Calculated properties

With r²SCAN, we obtain for Fe3 Ga1 O6 (Pna2₁) a formation energy of -1.76 eV/atom. Calculations on Ag2 Co1 S3 Zn1 (Cc) with r2SCAN+rVV10 yield a maximum local magnetic moment of 2.24 Bohr magnetons, a Js of 0.00 T and an energy change from FM to the most stable non-FM ordering of -39 meV per magnetic atom. With r²SCAN, we obtain for Ho1 Ir2 (Fd3̄m) an orientationally averaged coefficient of linear thermal expansion αL at 300 K from fully quasiharmonic r²SCAN calculations of 8.2 10⁻⁶/K and a degree of cancellation of the positive thermal expansivity contribution by negative-γ phonon modes at T = 300 K (r2SCAN meta-GGA) of 0.00 %. With r2SCAN+rVV10, we obtain for F8 Ge1 Pt1 (Pc) (spin polarization neglected) a formation energy of -2.02 eV/atom.